Within HSE, MgGaAs(001) surface in C2, no. 5 (15.0-Å-thick slab) (remark: doubtful: it includes the strain energy of another functional's geometry) is found to have a surface energy σ of 0.34 J/m². MgY4Zn2Al in R-3m was studied in GGA-PBEsol (remark: without LO-TO splitting), where its top zone-centre optical mode equals 251 cm-1. PtPd₂Au(112̄0) surface in C2/m, no. 12 (8.3-Å-thick slab) was studied in HSE, where its theoretical band gap equals 0.00 eV. Within HISS, the (11-20) surface of PtAu3 in P-6m2 (8.4 Å film) (remark: doubtful: it includes the strain energy of another functional's geometry) is found to have a surface energy σ of 1.27 J/m². Within DFT-LDA, BaPdGe₂(101̄0) surface in R3̄m, no. 166 (12.4-Å-thick slab) (remark: doubtful: it includes the strain energy of another functional's geometry) is found to have a surface energy σ of 1.09 J/m². MgHgZnCdS₄ in Cm, no. 8 was studied in GGA-PBEsol, where its theoretical band gap equals 1.00 eV. Within r²SCAN+SOC, a gold-on-palladium substitution (Au_Pd) in VPd₁₂ in Im3̄, no. 204 (1 of 24 replaced) is found to have a density of states N(E) averaged over approximately EF ± 0.4 eV of 1.153 states/eV per atom. Within OFR2, Hg₂InSe in C2/m, no. 12 is found to have a theoretical band gap of 0.00 eV.